Computed values

wurtzite GaN with Zn on 8.33% of the cation sites and Zr on 8.33% of the cation sites, (0001) film at -2% biaxial strain, one quasi-random Ga40Zn4Zr4N48 cell; r²SCAN (remark: not checked against measurements); ε⊥(0) relative to c at fixed strain: 10.02; ε33^S (static): 12.23
wurtzite Al0.75Sc0.25N co-doped with Ca (2.08% of cation sites) and Si (2.08% of cation sites), fully relaxed Al34Sc12SiCaN48 supercell, one special quasi-random structure; GGA-PBEsol; ε⊥(0) relative to c at fixed strain: 9.73; ε33^S (static): 12.87
wurtzite GaN co-doped with Sr (12.5% of cation sites) and Zr (12.5% of cation sites), fully relaxed Ga36Sr6Zr6N48 supercell, one special quasi-random structure; LDA (remark: not checked against measurements); ε⊥(0) relative to c at fixed strain: 12.32; ε33^S (static): 13.88
wurtzite AlN with Lu on 33.3% of the cation sites, (0001) film at -2% biaxial strain, one quasi-random Al32Lu16N48 cell; r²SCAN (remark: not checked against measurements); ε⊥(0) relative to c at fixed strain: 9.14; ε33^S (static): 11.16
wurtzite AlN with Mg on 16.7% of the cation sites and Zr on 16.7% of the cation sites, (0001) film at -3% biaxial strain, one quasi-random Al32Mg8Zr8N48 cell; r²SCAN (remark: not checked against measurements); ε⊥(0) relative to c at fixed strain: 9.33; ε33^S (static): 11.59
wurtzite AlN co-doped with Mg (25% of cation sites) and Ti (25% of cation sites), fully relaxed Al24Mg12Ti12N48 supercell, one special quasi-random structure; r²SCAN; ε⊥(0) relative to c at fixed strain: 9.87; ε33^S (static): 12.36
wurtzite Al0.67Sc0.33N co-doped with Zn (4.17% of cation sites) and Ti (4.17% of cation sites), fully relaxed Al28Sc16Ti2Zn2N48 supercell, one special quasi-random structure; HSE; ε⊥(0) relative to c at fixed strain: 9.65; ε33^S (static): 13.86
wurtzite ZnO co-doped with Na (4.17% of cation sites) and Y (4.17% of cation sites), fully relaxed Zn44Na2Y2O48 supercell, one special quasi-random structure; r²SCAN (remark: not checked against measurements); ε⊥(0) relative to c at fixed strain: 8.75; ε33^S (static): 10.25